First-principles data

aminated monoclinic HfO2(001), with 3.8 bridging NH2 and 3.8 bridging OH per nm², O atom (in C5HF6O2; bonded to C; accepting an H bond from O) of reacted hexafluoroacetylacetone (enol) (split into C5HF6O2 (on Hf) and H (on O)), coverage 0.95 per nm²; PBEsol ΔSCF on r2SCAN+rVV10 geometries (remark: its lab check passed, but had no case like this; the surface is metastable, as it has a lower form; other products may be lower); binding energy E$_{b}$ of the oxygen 1s level with respect to the vacuum level of the surface without adsorbates (calibrated to one measured line) 536.32 eV; O 1s chemical shift referenced to the substrate's own O 1s line 1.51 eV
α-cristobalite SiO$_{2}$(101) surface with 4.9 single silanol groups per nm², surface O atom (bonded to H and Si, and to Mg of the adsorbate; level with the adsorbate-free surface's top heavy atom) beside the adsorbed product of the step O-Mg(EtCp)* + O3 → O-Mg(EtCpO3)* (earlier: Mg(EtCp)2 binds at O-H and loses EtCp as EtCpH), 0.61 nm⁻² coverage; HSE06 ΔSCF on r2SCAN+rVV10 geometries (remark: its lab check passed, but had no case like this; the product may have lower forms); binding energy E$_{b}$ of the oxygen 1s level with respect to the vacuum level of the surface without adsorbates (calibrated to one measured line) 539.77 eV; O 1s chemical shift referenced to the substrate's own O 1s line 1.82 eV